At the r2SCAN level, In₅O₁₂Y₃ (space group Ia-3d) shows an O 2p PDOS per atom integrated over occupied states of 5.0 and an occupied O 2p band center relative to the valence band maximum of -1.79 eV.

According to r2SCAN, NaPd₆Si₄ (space group P-6m2) has a Vzz(Na) of -0.37 ×10²¹ V/m², a (Vxx − Vyy)/Vzz at the Na site of 0.00, a magnitude of e²qQ/h at the Na site of 0.921 MHz and a highest NQR transition frequency for Na of 0.461 MHz.

According to r2SCAN, B₄C₃Rh₄Y₃ (space group I4/mmm) has a ρλ product along the least favorable axis of 26.7 ×10⁻¹⁶ Ω m².

According to r2SCAN, Ge₂Pt₃ (space group Pnma) has a Pt 5d PDOS per atom integrated over occupied states of 9.0, an occupied Pt 5d band centre relative to EF of -3.81 eV, a Ge 4s PDOS per atom integrated over occupied states of 1.5, an occupied Ge 4s band centre relative to EF of -9.55 eV, a Ge 4p PDOS per atom integrated over occupied states of 2.7 and an occupied Ge 4p band centre relative to EF of -4.74 eV.